## HCl on a (2×2)-O overlayer at hcp hollows on Ru(0001), θ_O = 1/4 ML, coverage 0.99 per nm², intact
r2SCAN+rVV10 results
remark: at best metastable, as a reacted form is lower in r2SCAN+rVV10
shortest adsorbate–surface Cl–Ru distance: 2.56 Å
shortest H···O hydrogen-bond distance (adsorbate Cl-H donor): 1.92 Å
largest Δr(Cl–H) upon adsorption: 0.037 Å